When Ca2YSe3 [P-3m1] is calculated with LDA (remark: doubtful: it includes the strain energy of another functional's geometry), the formation energy is -2.02 eV per atom.

When C5H9Br4Hg2NO2 [P1] is calculated with rVV10 (remark: doubtful: the cell isn't fully relaxed), the formation energy is -0.49 eV per atom.

We ran HSE06+D3(BJ) on AuC6F5 [Cmcm] (remark: doubtful: it includes the strain energy of another functional's geometry) and found that its formation energy is -0.60 eV per atom.

When MgHg6Se5Te2 [R3m] is calculated with r²SCAN, the formation energy is -0.35 eV per atom.

When HfPd2 [I4/mmm] is calculated with mBEEF, the formation energy is -0.89 eV per atom.

We ran LAK on Nb2Ir2In [P4/mbm] (remark: doubtful: it includes the strain energy of another functional's geometry) and found that its formation energy is -0.48 eV per atom.

We ran LDA on Zn6Se4TeS [C222] and found that its formation energy is -0.57 eV per atom.

When H3PS4 [Cm] is calculated with RPA@r²SCAN, the formation energy is -0.23 eV per atom.